Computed values

Q: What does PBEsol with spin–orbit coupling give for Li2IrIn intermetallic (space group F-43m)?
A: The plasma energy is 5.7 eV, the root mean square Fermi speed is 0.75 ×10⁶ m/s, the coupling weighted logarithmic mean phonon energy is 11 meV, the coupling weighted root mean square phonon energy is 22 meV, the lambda times mean square phonon energy is 130 meV² and the phonon energy below which half of lambda lies is 8.2 meV.

Q: What does r2SCAN meta-GGA give for La3Ir2B2N3 (space group I4/mmm)?
A: The plasma energy is 3.2 eV, the root mean square Fermi speed is 0.50 ×10⁶ m/s, the states of both spins at Fermi level is 0.24 per eV per atom, the electron phonon coupling lambda is 0.45, the transport electron phonon coupling is 0.41 and the phonon energy below which half of the transport coupling lies is 21 meV.

Q: What does r2SCAN meta-GGA give for Zr4SiN2 (space group Cmcm)?
A: The plasma energy is 2.9 eV, the root mean square Fermi speed is 0.34 ×10⁶ m/s, the states of both spins at Fermi level is 0.42 per eV per atom, the electron phonon coupling lambda is 0.53, the transport electron phonon coupling is 0.53 and the phonon energy below which half of the transport coupling lies is 23 meV.

Task: estimate the r2SCAN meta-GGA result for ScMgZn2 intermetallic (space group Fm-3m).
Answer: plasma energy 5.7 eV, root mean square Fermi speed 0.82 ×10⁶ m/s, coupling weighted logarithmic mean phonon energy 16 meV, coupling weighted root mean square phonon energy 20 meV, lambda times mean square phonon energy 100 meV² and phonon energy below which half of lambda lies 15 meV

Q: What does PBEsol with spin–orbit coupling give for rock-salt HfC?
A: The plasma energy is 3.3 eV, the root mean square Fermi speed is 0.63 ×10⁶ m/s, the states of both spins at Fermi level is 0.13 per eV per atom, the electron phonon coupling lambda is 0.17, the transport electron phonon coupling is 0.20 and the phonon energy below which half of the transport coupling lies is 60 meV.

Q: What does r2SCAN meta-GGA give for LaRhIr intermetallic (space group Imma)?
A: The plasma energy is 3.1 eV, the root mean square Fermi speed is 0.43 ×10⁶ m/s, the states of both spins at Fermi level is 0.38 per eV per atom, the electron phonon coupling lambda is 0.31, the transport electron phonon coupling is 0.32 and the phonon energy below which half of the transport coupling lies is 12 meV.

Task: estimate the PBEsol with spin–orbit coupling result for NiIrZn2 intermetallic (space group P4/mmm).
Answer: plasma energy 5.1 eV, root mean square Fermi speed 0.64 ×10⁶ m/s, states of both spins at Fermi level 0.31 per eV per atom, electron phonon coupling lambda 0.13, transport electron phonon coupling 0.14 and phonon energy below which half of the transport coupling lies 12 meV

Q: What does r2SCAN meta-GGA give for Ni2ZnAl intermetallic (space group P4/mmm)?
A: The plasma energy is 6.3 eV, the root mean square Fermi speed is 0.61 ×10⁶ m/s, the coupling weighted logarithmic mean phonon energy is 15 meV, the coupling weighted root mean square phonon energy is 20 meV, the lambda times mean square phonon energy is 110 meV² and the phonon energy below which half of lambda lies is 17 meV.

Task: estimate the r2SCAN meta-GGA result for MoPt (space group Pmma).
Answer: plasma energy (a) 5.4 eV, plasma energy (b) 6.4 eV and plasma energy (c) 3.6 eV

Q: What does r2SCAN meta-GGA give for tetragonal GeP (space group I4mm)?
A: The plasma energy is 8.2 eV, the root mean square Fermi speed is 1.52 ×10⁶ m/s, the states of both spins at Fermi level is 0.20 per eV per atom, the electron phonon coupling lambda is 0.36, the transport electron phonon coupling is 0.41 and the phonon energy below which half of the transport coupling lies is 27 meV.

Q: What does r2SCAN meta-GGA give for cobalt aluminum germanide (CoAl6Ge2) (space group P-62m)?
A: The plasma energy is 5.0 eV, the root mean square Fermi speed is 0.93 ×10⁶ m/s, the states of both spins at Fermi level is 0.17 per eV per atom, the electron phonon coupling lambda is 0.33, the transport electron phonon coupling is 0.33 and the phonon energy below which half of the transport coupling lies is 16 meV.

Q: What does r2SCAN meta-GGA give for YbMgGa4 (space group P-6m2)?
A: The plasma energy is 3.0 eV, the root mean square Fermi speed is 0.52 ×10⁶ m/s, the states of both spins at Fermi level is 0.24 per eV per atom, the electron phonon coupling lambda is 0.17, the transport electron phonon coupling is 0.19 and the phonon energy below which half of the transport coupling lies is 14 meV.

Q: What does PBEsol with spin–orbit coupling give for A15 Nb3Pt?
A: The plasma energy is 2.3 eV, the root mean square Fermi speed is 0.17 ×10⁶ m/s, the states of both spins at Fermi level is 1.25 per eV per atom, the electron phonon coupling lambda is 1.35, the transport electron phonon coupling is 1.36 and the phonon energy below which half of the transport coupling lies is 14 meV.

Q: What does PBEsol with spin–orbit coupling give for platinum aluminum phosphide (Pt5AlP) (space group P4/mmm)?
A: The plasma energy is 2.8 eV, the root mean square Fermi speed is 0.61 ×10⁶ m/s, the coupling weighted logarithmic mean phonon energy is 10 meV, the coupling weighted root mean square phonon energy is 17 meV, the lambda times mean square phonon energy is 39 meV² and the phonon energy below which half of lambda lies is 9.6 meV.

Q: What does r2SCAN meta-GGA give for hafnium cobalt silicide (HfCo2Si2) (space group I4/mmm)?
A: The plasma energy (a) is 3.8 eV and the plasma energy (c) is 5.7 eV.

Q: What does r2SCAN meta-GGA give for Y2Ga2Te (space group R-3m)?
A: The plasma energy (a) is 2.4 eV and the plasma energy (c) is 2.4 eV.